[SevenNet-0 (machine-learned potential)] rhombohedral C₇Hf₂Nb₂Ta₃ (R3̄m, no. 166): arithmetic mean of the Voigt and Reuss shear moduli = 134.2 GPa, Young's modulus (Voigt–Reuss–Hill average) = 348.6 GPa, elastic stiffness constant C11 = 452.0 GPa, elastic stiffness constant C12 = 183.6 GPa, elastic stiffness constant C13 = 226.7 GPa, elastic stiffness constant C33 = 426.2 GPa
[DFT-PBEsol] tetragonal AgAl₅ (P4/mmm, no. 123), neutral hydrogen interstitial (Hᵢ), supercell of 24 atoms (remark: doubtful): electronic DOS in a window of about ±0.4 eV centered on the Fermi energy = 0.340 states/eV per atom
[DFT-HSE06] monoclinic HfO₈SnZn₄ (P2/m, no. 10), nitrogen dopant on an oxygen site (N(O)) (next to 2 Sn and 2 Zn), site fraction 1/16 (remark: doubtful): calculated max. energy gap near E_F = 2.058 eV
[DFT-PBEsol] monoclinic Nb₅PtRu₆ (C2/m, no. 12), tantalum dopant on a niobium site (Ta(Nb)) (site 3 of 3), site fraction 1/10: energy of substitution = -0.31 eV
[DFT-PBEsol] triclinic Al₃Ga₄Sb₇ (P1, no. 1), silicon dopant on an aluminum site (Si(Al)) (site 1 of 2), site fraction 1/6 (remark: doubtful): energy of substitution = 1.25 eV
[DFT-PBEsol] monoclinic F₆HHgLi₂(100) slab (C2/m, no. 12), d_slab = 8.4 Å: surface formation energy = 0.20 J m⁻²
[DFT-r2SCAN] At₄MgSn, sheet: cell length a = 4.433 angstrom, lattice parameter b = 7.865 angstrom, vertical height h between the lowest and highest atoms = 3.721 angstrom
[HISS+SOC] tetragonal AgMgRbTe₂(100) slab (I4̄m2, no. 119), d_slab = 6.7 Å: calculated electronic band gap = 1.36 eV
[DFT-r2SCAN] tetragonal AlGaIn₂N₄ (I4̄, no. 82): compression modulus = 170 GPa
[HISS+SOC] orthorhombic CuFrO(100) slab (Cmcm, no. 63), d_slab = 12.2 Å (remark: doubtful: it includes the strain energy of another functional's geometry): surface formation energy = 0.19 J m⁻²
[DFT-PBEsol] hexagonal CGa₂Ti₆ (P6̄2m, no. 189): electronic DOS in a window of about ±0.4 eV centered on the Fermi energy = 0.924 states/eV per atom
[DFT-HSE06] tetragonal AgAl₃(100) slab (P4/nmm, no. 129), d_slab = 5.7 Å (remark: doubtful: it includes the strain energy of another functional's geometry): surface formation energy = 0.81 J m⁻²